Task: estimate the PET-MAD-S 1.6 (machine-learned potential) result for Sc3Al2N5 in C2/m.
Answer: formation energy -1.85 eV/atom

Task: estimate the BLYP result for MgNi2Ga in P4/mmm (remark: doubtful: it includes the strain energy of another functional's geometry).
Answer: formation energy -0.27 eV/atom

Task: estimate the DFT-HSE06 result for LaLuScCd3 in I4/mmm.
Answer: formation energy -0.33 eV/atom

Task: estimate the DFT-PBEsol result for ordered CdGe0.5Si0.5Sb2 in I-4.
Answer: formation energy 0.07 eV/atom

Task: estimate the DFT-r2SCAN result for SrRhNi in Imma.
Answer: formation energy -0.14 eV/atom

Q: What does DFT (LDA) give for Pb2TeI2 in R-3m?
A: The formation energy is -0.71 eV/atom.

Task: estimate the DFT-HSE06 result for CsTlHgS2 in P2/c.
Answer: formation energy -0.63 eV/atom

Task: estimate the MACE-MPA-0 (machine-learned potential) result for CaGeSe2 in Pm.
Answer: formation energy -1.12 eV/atom